Calculated properties

When trigonal In6Al2As7Sb (P3m1) is calculated with PET-OMat-S (machine-learned potential), the bulk modulus K is 49 GPa.
We ran PET-OMat-S (machine-learned potential) on tetragonal Rh8Sn (I4/mmm) and found that its bulk modulus K is 222 GPa.
When hexagonal Sc3Zn4Si2 (P-62m) is calculated with MACE-MPA-0 (machine-learned potential), the bulk modulus K is 88 GPa.
When monoclinic Ca2Y4HfTiP8 (C2/m) is calculated with PET-OMAD-S (machine-learned potential), the bulk modulus K is 86 GPa.
We ran SevenNet-0 (machine-learned potential) on monoclinic Y2Hf2N3 (C2/m) and found that its bulk modulus K is 164 GPa.
We ran PBEsol on tetragonal NbMo2 (I4/mmm) and found that its bulk modulus K is 249 GPa.
When tetragonal Ti4Ga5Sn (P4/m) is calculated with PBEsol, the bulk modulus K is 116 GPa.
We ran r²SCAN on HfZr2SnO8 (P-42m) and found that its bulk modulus K is 231 GPa.